Task: estimate the r²SCAN result for BaGa2B2O7 (space group R32, no. 155) (remark: doubtful).
Answer: hole mass (harmonic mean over directions) 8.591 m_e

Task: estimate the EAM (force field) result for WNi4Al3 (space group I4/mmm, no. 139) (under uniaxial strain of -1% in the [001] direction).
Answer: volume 13.7 Å³ per atom

Task: estimate the GGA-PBEsol result for MoIr5 (space group Cmmm, no. 65).
Answer: volume 14.2 Å³ per atom

Q: What does r²SCAN give for U3Sb4 (space group I-43d, no. 220)?
A: The largest spin moment on one atom is 2.225 μB.
Measurements on it find an ordered moment of 2.36 μB (Th3P4 type, for U, U5-6 sites, net moment along [001]).

Q: What does r²SCAN give for Pb3GeO8 (space group P2, no. 3) ((001) biaxial strain, ε∥ = -4.5%, ε⊥ = 0) (remark: doubtful)?
A: The energy relative to the unstrained cell is 62.07 meV/atom.

Task: estimate the TASK result for AgIn2PSe2 (space group I-4m2, no. 119).
Answer: hole mass (harmonic mean over directions) 0.287 m_e

Q: What does PET-OMAD-S (machine-learned potential) give for BaSrAgBi (space group F-43m, no. 216) ((111) biaxial strain, ε∥ = +2%, ε⊥ = 0)?
A: The energy relative to the unstrained cell is 5.818 meV/atom and the mean in-plane stress, positive in tension is 1.332 GPa.

Q: What does r²SCAN give for Au4In3Sb3 (space group P3m1, no. 156) (-1% (0001) biaxial strain)?
A: The lattice constant a is 4.539 Å, the lattice constant c is 13.45 Å, the density is 10.36 g/cm³, the mean distance to the nearest neighbour is 2.819 Å, the shortest distance from Au to its first shell of neighbours is 2.776 Å and the longest distance from Au to its first shell of neighbours is 3.097 Å.

Q: What does GGA-PBEsol give for Rh3Pd (space group Imm2)?
A: The calculated band gap is 0.00 eV.

Task: estimate the SG4 result for AlAs (space group Cmcm, no. 63).
Answer: formation energy -0.22 eV per atom
As measured, AlAs (F-43m) has a formation enthalpy of -28 kcal/mol, or -0.607 eV/atom.

Q: What does PET-OMat-S (machine-learned potential) give for Ti2Au3 (space group Cmcm, no. 63) (remark: without LO-TO splitting)?
A: The highest zone-center phonon frequency is 224 cm⁻¹.

Q: What does GGA-PBEsol give for Fe7Ni2 (space group P-3m1, no. 164) ((0001) biaxial strain, ε∥ = +3.6%, ε⊥ = 0)?
A: The net magnetic moment is 2.20 μB per atom.

Q: What does HISS give for D022 NbAl3?
A: The volume is 15.6 Å³ per atom.

Q: What does LDA give for Ca2GeS3 (space group C2/c)?
A: The lowest optical phonon at the zone centre (negative if imaginary) is 16.16 cm⁻¹, the mean electronic relative permittivity is 8.164 and the long-wavelength refractive index (mean over directions) is 2.857.

Q: What does SevenNet-0 (machine-learned potential) give for MgYNO (space group Pca21, no. 29)?
A: The lowest optical phonon at the zone centre (negative if imaginary) is 131.8 cm⁻¹.

Task: estimate the HSE result for Mg2AlSbN4 (space group Pmn21, no. 31) (under uniaxial strain of +1.5% in the [001] direction).
Answer: longest distance from Mg to its first shell of neighbours 2.124 Å and mean transverse strain -0.321 %